Calculated properties

RPBE//rev-vdW-DF2 run on the reaction cyclo[C(CH3)(SiCl)CHCHCHCH]* → cyclo[C(CH3)(Si)CHCHCHCH]* + Cl* on Si-terminated ZrSi2(021) (axes c < a < b) (remark: not checked against measurements) finished: energy of reaction with all species adsorbed separately = -1.13 eV
r²SCAN+rVV10 run on Si0.5Ge0.5(001)-(2×1) at the Si in-plane lattice parameter (ε = −2.0%), otherwise clean, reaction BCl* → B* + Cl* (decomposition of an adsorbed fragment; the group's Cl moves to a surface Ge atom that is bonded to its site) bridging neighbouring atoms of two dimers in one row (Si and Si), 2.36 nm² supercell (remark: not checked against measurements; one random arrangement of the alloy; the reference surface relaxed to a lower form) finished: ΔE_rxn, product at the best site found = 0.21 eV
RPBE//r²SCAN+rVV10 run on bare wurtzite ZnO(10-10), reaction SiH3(NiPr2) → SiH3* + NiPr2* (dissociative adsorption), 1.34 nm² cell (remark: not checked against measurements; charge probably enters the slab's conduction band, so it's sensitive to the k-mesh and method; other bonds change too; the path was followed in a higher electronic state) finished: E(product) − E(separated reactants) = 0.42 eV
r²SCAN+rVV10 run on amorphous La2Si2O7, reaction Si-O + CH3OH → Si-OCH3 + H-O of one molecule with one Si-O bond, at one 1.66 Å bond picked as typical, with the attacked Si bonded to 4 O, and the leaving O to 2 Si at an angle of 118° to the bond (remark: this method missed its lab check on reaction energies; a learned potential made the glass; other bonds change too; the search is unsure in glasses with a metal) finished: ΔE_rxn (vs. free molecule + empty glass, negative = favourable) = 0.98 eV